the reaction cyclo[CH(O)CHCHCHCH]* → CHCHCHCHCHO* on Rh(111)
functional: r²SCAN+rVV10//rev-vdW-DF2
remark: not checked against measurements; the slab's lower magnetic state isn't used
reaction energy (each species adsorbed separately): -0.53 eV

polar orthorhombic (Pca21) Hf₀.₅Zr₀.₅O₂ with La on 6.25% of the cation sites and compensating vacancies on 1.56% of the O sites, (001) thin film, in-plane biaxial strain -1%, one Hf₁₅Zr₁₅La₂O₆₃ quasirandom supercell, homogeneous ferroelectric switching along the polar/spacer layer-exchange path
functional: r2SCAN meta-GGA
remark: the same calculation in r2SCAN+rVV10 missed its lab check; real films switch at far lower fields
intrinsic coercive field from the path's steepest slope (forward): 11.7 MV/cm
intrinsic coercive field from the path's steepest slope (backward): 5.6 MV/cm